DFT results

crystal & symmetry & case & functional & remark & result \\
\hline
Zn-Ta co-doped wurtzite AlN with 8.33% Zn and 4.17% Ta on the cation sites & - & stress-free, one quasi-random Al42Zn4Ta2N48 cell, single domain & LDA & not checked against measurements & elastic constant C11 368 GPa; elastic constant C12 143 GPa; elastic constant C13 119 GPa; elastic constant C33 334 GPa; elastic constant C44 105 GPa \\
amorphous SiO2 (4.1 OH/nm²) & - & etch step (*O)3SiF + HF(g) + H2O(g) → (*O)2SiF2 + *OH + H2O(g) (HF breaking the Si-O back bond, with H2O as the proton's relay), at a site where one Si atom starts bonded to F at 1.59, O at 1.60, O at 1.62, O at 1.63 Å, 1.45 nm² cell & HSE06-D3(BJ)//r²SCAN+rVV10 & r2SCAN+rVV10 missed its lab check on barriers; a higher saddle may lie on the way; one patch of a glass that a learned potential made; one site of one small amorphous model; the reference surface relaxed to a lower form; the surface is metastable, as it has a lower form & activation barrier (from the adsorbed state) 0.78 eV; transition-state energy (relative to the separated reactants) -0.49 eV; reverse barrier (from the adsorbed products) 1.10 eV \\
the gas-phase dissociative ionization e⁻ + GeMe2(NH2) → GeMe2⁺ + NH2 + 2 e⁻ & - & - & B2GP-PLYP-D3(BJ)//ωB97X-D3(BJ) & not checked against measurements & thermochemical threshold energy at 0 K 10.35 eV \\
hydroxylated (-111) face of monoclinic-phase HfO2 with singly coordinated OH at 2.3 nm⁻² and bridging OH at 2.3 nm⁻² & - & gain peak (mostly the symmetric C-H stretch of CH3 bonded to C) in the infrared difference spectrum (after less before, reacting groups only, field normal to the surface, 20 cm-1 line width) of the step OH* + EtSH → SEt* + H2O, 1.3 nm² cell & r²SCAN+rVV10 & such values missed their lab check in r2SCAN+rVV10; the product may have lower forms & harmonic wavenumber 3008 cm-1 \\
dissociative ionization of gaseous CClBr into CBr + Cl⁺ + 2 e⁻ by electron impact & - & - & CCSD(T)//ωB97X-D3(BJ) & - & thermochemical threshold energy at 0 K 16.23 eV \\
amorphous HfO2 layer between (001)-oriented TiN electrodes with an additional 5.2 oxygen atoms per square nanometre & - & interstitial O (1.8 Å into the amorphous HfO2 from the electrode's outer plane; nearest its centre are O at 0.0 Å, Ti at 1.8 Å and Hf at 2.2 Å) in a stack & PBEsol on r²SCAN geometries & atoms' shifts narrowly missed their lab check; one small model of the interface; the stack has a lower, rebuilt form; includes a wider rearrangement of the stack; atoms move off their sites & initial-state O 1s binding-energy shift caused by the defect (one atom 2.8 Å from the defect's centre) -0.34 eV; initial-state N 1s binding-energy shift caused by the defect (one atom 3.0 Å from the defect's centre) -0.03 eV; initial-state N 1s binding-energy shift caused by the defect (one atom 3.1 Å from the defect's centre) -0.03 eV; initial-state O 1s binding-energy shift caused by the defect (one atom 3.1 Å from the defect's centre) -0.06 eV; initial-state Ti 2p binding-energy shift caused by the defect (one atom 3.4 Å from the defect's centre, the lower in value of 2 sorts there) -0.07 eV; initial-state Ti 2p binding-energy shift caused by the defect (one atom 3.4 Å from the defect's centre, the higher in value of 2 sorts there) 0.01 eV \\
gas-phase ligand exchange Sc(MeCp)3 + AlH3 → ScH(MeCp)2 + AlH2(MeCp) & - & - & r²SCAN-D4//ωB97X-D3(BJ) & not checked against measurements & reaction enthalpy at 298 K 21.2 kJ/mol \\
Cd_B in free-standing monolayer h-BN & - & - & HSE06 & the electrons may not be bound; such values missed their lab check & transition level above valence band (-1/-2) 6.62 eV; transition level relative to the vacuum level (-1/-2) 0.06 eV \\
CNH2 adsorbed on the Rh(111) surface precovered with 4.0 × 10^14 C atoms/cm² & - & 1.01 nm² cell & rev-vdW-DF2 & - & net Bader charge on the adsorbate -0.02 e; work function change on adsorption -0.97 eV; highest harmonic wavenumber of the adsorbate 3526 cm-1 \\
a-InGaZnO4 at a low density of 4.75 g/cm³ & - & O atom (bonded to 3 In and 1 Zn; 3.91 Å from the defect) at interstitial H (charge -1; as H on metal; nearest metals Ga at 1.6 Å, In at 2.6 Å, Zn at 2.7 Å, In at 3.4 Å and Ga at 3.6 Å) & r²SCAN & such values missed their lab check; a learned potential made the glass; usually not the lowest form at this charge & quadrupole coupling C_Q of ¹⁷O 1.47 MHz; field-gradient asymmetry η 0.52 \\
pair of neutral Cd and In atoms in vacuum & - & lowest electronic state found, positive if the In end is positive & scalar-relativistic r²SCAN & - & dipole moment (1.4 Å apart) 0.04 D; dipole moment (1.5 Å apart) -0.07 D; dipole moment (1.6 Å apart) 0.04 D; dipole moment (1.8 Å apart) -0.17 D; dipole moment (2 Å apart) -0.31 D; dipole moment (2.2 Å apart) -0.40 D \\
bare bixbyite Y2O3(111) & - & surface Y atom (bonded to 5 O, and to Cl of the adsorbate; 1.1 Å below the adsorbate-free surface's top heavy atom) beside reacted MoO2Cl2 (split into ClMoO2 (on O and Y) and Cl (on Y)), coverage 0.52 per nm² & r²SCAN ΔSCF on r²SCAN+rVV10 geometries & its lab check passed, but had no case like this; other products may be lower; less sure for a transition metal in a compound & core-level Y 3d5/2 binding-energy shift (relative to the substrate's own line) 0.76 eV; initial-state part of the Y 3d5/2 shift (relative to the substrate's own line) 0.75 eV; final-state (screening) part of the Y 3d5/2 shift (relative to the substrate's own line) 0.01 eV \\
4H-SiC(0001) surface with one OH bonded to each topmost Si atom & - & Hf atom (in C6H18HfN3; bonded to 3 N, and to 3 O of the surface) of the adsorbed product of the step O-H* + Hf(NMe2)4 → O-Hf(NMe2)3* + HNMe2, coverage 1.02 per nm² & r²SCAN+rVV10 & an idealized termination; the product may have lower forms & shortest bond length Hf-N 2.07 Å; longest bond length Hf-N 2.13 Å; shortest bond length Hf-O (to the surface) 2.04 Å; longest bond length Hf-O (to the surface) 2.41 Å; height above the adsorbate-free surface's top heavy atom 1.5 Å \\
the gas-phase dissociative electron attachment e⁻ + BF2(NH2) → BF(NH2) + F⁻ & - & - & ωB97M-V//ωB97X-D3(BJ) & not checked against measurements & thermochemical threshold energy at 0 K 4.01 eV \\
amorphous indium zinc oxide with an atomic In:Zn ratio of 1:3 & - & O atom (neighbours Zn at 1.94 Å (which has 4 O), Zn at 2.00 Å (4 O), In at 2.12 Å (6 O), In at 2.15 Å (6 O)), defect-free, quenched sample 4 & r²SCAN ΔSCF & not checked against measurements; a learned potential made the glass & core-level O 1s binding-energy shift (relative to its element's mean in the defect-free film) 0.20 eV \\
alpha-alumina & R-3c, rhombohedral & Cl dopant on an O site complexed with a N dopant on an O site (ClO–NO), charge 0, atom: Al with 4 O at 1.78 to 2.10 Å, 1 N at 1.90 Å and 1 Cl at 2.28 Å, 1.9 Å from the defect & PBEsol ΔSCF on r²SCAN geometries & such values missed their lab check, which had only other elements & core-level Al 2p binding-energy shift (relative to the perfect crystal) -0.46 eV \\
gaseous Ru(cymene) & - & cymene: p-cymene & ωB97M-V//ωB97X-V & the singlet is spin-contaminated, so the true gap may be twice this & energy of the singlet relative to the triplet 33.0 kJ/mol \\
interstitial O in amorphous In-Zn oxide (In:Zn = 5:1) & - & charge 0, as a peroxide ion, with O bonded to In at 2.11 Å, In at 2.17 Å, and O bonded to In at 2.12 Å, In at 2.16 Å & r²SCAN & a learned potential made the glass & O-O bond length 1.454 Å; highest harmonic wavenumber of the defect's atoms, with the host held 939 cm-1; mean Bader charge of that O -0.70 e \\
In-Ga-Zn oxide (amorphous, 2:2:1 metal atomic ratio) & - & Zn atom (bonded to 4 O at 1.89 to 2.12 Å), defect-free, quenched sample 2 & LAK on r²SCAN geometries & such values missed their lab check; a learned potential made the glass; the sign means little, as η is near 1 & quadrupole coupling C_Q of ⁶⁷Zn -19.8 MHz \\
gas-phase reaction CoCp2 + Si(NH2)4 → Co(NHSi(NH2)3)Cp + CpH & - & second reactant: a molecular model of an amino group; surface modeled: silicon nitride & ωB97X-D3(BJ) & another of the model's groups binds in the highest saddle, which may lie too low & activation entropy at 298 K and 1 bar (from separated reactants, doublet path) -172.2 J/(mol K); zero-point contribution to the activation enthalpy (from separated reactants, doublet path) -4.7 kJ/mol \\
Hf0.5Zr0.5O2:Ga (Pca2₁, 6.25% cation-site substitution, 1.56% of O sites vacant for charge balance) & - & (111) film at +1% biaxial strain, one quasi-random Hf15Zr15Ga2O63 cell, uniform polarization reversal with the polar and spacer layers swapping roles & r²SCAN+rVV10 & not checked against measurements & switching barrier 42.1 meV per formula unit; energy of the reversed state relative to the start, with the dopants left in place 24.2 meV per formula unit; spontaneous polarization (half the charge switched along c) 42.7 μC/cm²; spontaneous polarization (normal to the film) 24.6 μC/cm² \\
the gas-phase dissociation RuO2F⁺ → RuO2 + F⁺ & - & - & ωB97M-V//ωB97X-D3(BJ) & not checked against measurements; the double hybrid and the other functionals disagree; a ground state's spin is unsure & dissociation energy at 0 K 10.32 eV \\
the reaction CHCHCCO* → C2H2* + CCO* on Cu(111) & - & - & harmonic transition-state theory on optB88-vdW//rev-vdW-DF2 & the same calculation in rev-vdW-DF2 missed its lab check on barriers & log10 of the forward rate constant in s⁻¹ (200 °C) -0.3; log10 of the forward rate constant in s⁻¹ (300 °C) 2.0; log10 of the forward rate constant in s⁻¹ (400 °C) 3.6; log10 of the backward rate constant in s⁻¹ (300 °C, per site at unit coverages) 3.9 \\
Σ37 (750)[001] symmetric tilt grain boundary in bcc W & - & - & RPBE & not checked against measurements & work of separation 4.66 J/m² \\